{"compound": "Fe8CuGa", "space_group": "#123", "method": "r2SCAN", "density [g/cm³]": 8.05, "energy above competing phases [meV/atom]": 60, "cohesive energy [eV/atom]": 4.40, "states at Fermi level [per eV per atom]": 0.85}
{"compound": "InTi8Sn7F48", "space_group": "#123", "method": "r2SCAN", "density [g/cm³]": 3.02, "energy above competing phases [meV/atom]": 51, "cohesive energy [eV/atom]": 4.80}
{"compound": "Ti2FeHg2", "space_group": "#139", "method": "r2SCAN", "density [g/cm³]": 10.61, "energy above competing phases [meV/atom]": 61, "cohesive energy [eV/atom]": 3.07, "states at Fermi level [per eV per atom]": 0.66}
{"compound": "NaBH4", "space_group": "#137", "method": "r2SCAN+rVV10", "density [g/cm³]": 1.20, "energy above competing phases [meV/atom]": -85, "cohesive energy [eV/atom]": 3.19, "lab value": "NaBH4 (cubic, Fm-3m): density = 1.074 g/cm³ (293 K)"}
{"compound": "Nb3Cd", "space_group": "#12", "method": "r2SCAN", "density [g/cm³]": 8.72, "energy above competing phases [meV/atom]": 28, "cohesive energy [eV/atom]": 5.06, "states at Fermi level [per eV per atom]": 1.03}
{"compound": "LiMnPO4", "space_group": "#63", "method": "r2SCAN", "density [g/cm³]": 3.58, "energy above competing phases [meV/atom]": 16, "cohesive energy [eV/atom]": 5.21, "lab value": "LiMnPO4 (lithiophilite, Pnma): density = 3.34 g/cm³"}
{"compound": "Zr3Ti3W4Te3Se13S4", "space_group": "#143", "method": "r2SCAN", "density [g/cm³]": 6.03, "energy above competing phases [meV/atom]": 44, "cohesive energy [eV/atom]": 4.87, "states at Fermi level [per eV per atom]": 0.15}
{"compound": "Rb2Sr2Nb3O10", "space_group": "I4/mmm", "method": "r2SCAN+rVV10", "density [g/cm³]": 5.34, "energy above competing phases [meV/atom]": -22, "cohesive energy [eV/atom]": 6.21, "states at Fermi level [per eV per atom]": 0.09}
{"compound": "ZrP2", "space_group": "#12", "method": "r2SCAN", "density [g/cm³]": 4.72, "energy above competing phases [meV/atom]": 140, "cohesive energy [eV/atom]": 5.10, "states at Fermi level [per eV per atom]": 0.19, "lab value": "ZrP2 (Pnma): density = 5.098 g/cm³ (X-ray)"}
{"compound": "Th3Be2GaSi4", "space_group": "P-3m1", "method": "r2SCAN", "density [g/cm³]": 7.55, "energy above competing phases [meV/atom]": 72, "cohesive energy [eV/atom]": 5.24, "states at Fermi level [per eV per atom]": 0.58}
{"compound": "YPt2Ga", "space_group": "#194", "method": "r2SCAN", "density [g/cm³]": 12.21, "energy above competing phases [meV/atom]": 19, "cohesive energy [eV/atom]": 5.71, "states at Fermi level [per eV per atom]": 0.49}
{"compound": "TiMo6S8", "space_group": "#1", "method": "r2SCAN", "density [g/cm³]": 5.43, "energy above competing phases [meV/atom]": 13, "cohesive energy [eV/atom]": 5.05}
{"compound": "KSr2Ni5Ge5", "space_group": "P4/nmm", "method": "PBEsol", "density [g/cm³]": 5.64, "energy above competing phases [meV/atom]": 27, "states at Fermi level [per eV per atom]": 0.62}
{"compound": "ScCo2P2", "space_group": "#164", "method": "r2SCAN", "density [g/cm³]": 5.37, "cohesive energy [eV/atom]": 4.98, "states at Fermi level [per eV per atom]": 0.608}
{"compound": "MgAu2O4", "space_group": "#15", "method": "r2SCAN", "density [g/cm³]": 9.60, "energy above competing phases [meV/atom]": -16, "cohesive energy [eV/atom]": 3.78}
{"compound": "Na2Al2Te3S", "space_group": "#63", "method": "r2SCAN", "density [g/cm³]": 3.90, "energy above competing phases [meV/atom]": 45, "cohesive energy [eV/atom]": 3.33}
{"compound": "Al2Ti7O15", "space_group": "#12", "method": "r2SCAN", "density [g/cm³]": 4.17, "energy above competing phases [meV/atom]": 5, "cohesive energy [eV/atom]": 6.70, "states at Fermi level [per eV per atom]": 0.28}
{"compound": "Y2BeB2O7", "space_group": "#113", "method": "r2SCAN", "density [g/cm³]": 4.59, "energy above competing phases [meV/atom]": 14, "cohesive energy [eV/atom]": 6.99}
{"compound": "Rh2Ir2Si3As", "space_group": "#7", "method": "r2SCAN", "density [g/cm³]": 10.76, "energy above competing phases [meV/atom]": 37, "cohesive energy [eV/atom]": 5.97, "states at Fermi level [per eV per atom]": 0.20}
{"compound": "Ni2Pd4AgAu3", "space_group": "#12", "method": "r2SCAN+rVV10", "density [g/cm³]": 13.81, "energy above competing phases [meV/atom]": 36, "cohesive energy [eV/atom]": 4.27, "states at Fermi level [per eV per atom]": 0.47}
{"compound": "SrTa2O6", "space_group": "Pnma", "method": "r2SCAN", "density [g/cm³]": 7.64, "energy above competing phases [meV/atom]": -30, "cohesive energy [eV/atom]": 7.16}
{"compound": "Ni12Ga4B", "space_group": "#123", "system": "spin polarisation off", "method": "r2SCAN", "density [g/cm³]": 8.94, "cohesive energy [eV/atom]": 4.59, "states at Fermi level [per eV per atom]": 0.699}
{"compound": "YInSe2", "space_group": "R-3m", "method": "r2SCAN+rVV10", "density [g/cm³]": 5.36, "energy above competing phases [meV/atom]": 33, "cohesive energy [eV/atom]": 4.60}
{"compound": "Zn2Ga2O5", "space_group": "#63", "method": "r2SCAN", "density [g/cm³]": 5.55, "energy above competing phases [meV/atom]": 97, "cohesive energy [eV/atom]": 4.37}